RPBE on r2SCAN geometries predicts that an added Al atom in a-Ru80P20 (relaxed from the largest voids, mean over sites) (remark: not checked against measurements; a learned potential made the glass; other atoms move most in some hops) has a transition-state solution energy for the easiest hop, relative to bulk aluminum of 0.54 eV.
PBEsol on r2SCAN geometries gives an extra W atom in amorphous Ni60Nb40 (relaxed from the largest voids, mean over sites) (remark: not checked against measurements; a learned potential made the glass; other atoms move most in some hops) a transition-state solution energy for the easiest hop, relative to bulk tungsten of 2.63 eV.
PBEsol on r2SCAN geometries predicts that an added Al atom in a-Zr61Ni39 (relaxed from the largest voids, mean over sites) (remark: not checked against measurements; a learned potential made the glass; other atoms move most in some hops) has a transition-state solution energy for the easiest hop, relative to bulk aluminum of 0.36 eV.
RPBE on r2SCAN geometries gives an extra Cu atom in amorphous Zr61Ni39 (relaxed from the largest voids, mean over sites) (remark: not checked against measurements; a learned potential made the glass; some hops end in hardly any well) a transition-state solution energy for the easiest hop, relative to bulk copper of 0.64 eV.
PBEsol on r2SCAN geometries gives an added Ti atom in a-Ru80P20 (relaxed from the largest voids, mean over sites) (remark: not checked against measurements; a learned potential made the glass; other atoms move most in some hops) a transition-state solution energy for the easiest hop, relative to bulk titanium of 0.79 eV.
r²SCAN gives an extra Ru atom in amorphous Ni50Zr50 (relaxed from the largest voids, mean over sites) (remark: not checked against measurements; a learned potential made the glass; other atoms move most in some hops; some hops don't start from their lowest state) a transition-state solution energy for the easiest hop, relative to bulk ruthenium of 0.47 eV.
PBEsol on r2SCAN geometries gives an added W atom in a-Ru50Ta50 (relaxed from the largest voids, mean over sites) (remark: not checked against measurements; a learned potential made the glass; some hops end in hardly any well) a transition-state solution energy for the easiest hop, relative to bulk tungsten of 2.53 eV.
RPBE on r2SCAN geometries predicts that an added Al atom in a-Ru72B28 (relaxed from the largest voids, mean over sites) (remark: not checked against measurements; a learned potential made the glass; other atoms move most in some hops) has a transition-state solution energy for the easiest hop, relative to bulk aluminum of 1.57 eV.
RPBE on r2SCAN geometries predicts that an added Ir atom in a-Pd80Si20 (relaxed from the largest voids, mean over sites) (remark: not checked against measurements; a learned potential made the glass; some hops end in hardly any well) has a transition-state solution energy for the easiest hop, relative to bulk iridium of 1.95 eV.
RPBE on r2SCAN geometries predicts that an extra Cu atom in amorphous Ru50Ti50 (relaxed from the largest voids, mean over sites) (remark: not checked against measurements; a learned potential made the glass; some hops don't start from their lowest state; the glass settled further at some sites) has a transition-state solution energy for the easiest hop, relative to bulk copper of 1.21 eV.
RPBE on r2SCAN geometries predicts that an added Ni atom in a-Ni60Nb40 (relaxed from the largest voids, mean over sites) (remark: not checked against measurements; a learned potential made the glass; other atoms move most in some hops) has a transition-state solution energy for the easiest hop, relative to bulk nickel of 1.31 eV.
PBEsol on r2SCAN geometries gives an extra Rh atom in amorphous Ru80P20 (relaxed from the largest voids, mean over sites) (remark: not checked against measurements; a learned potential made the glass; some hops don't start from their lowest state; other atoms move most in some hops; some hops end in hardly any well) a transition-state solution energy for the easiest hop, relative to bulk rhodium of 1.54 eV.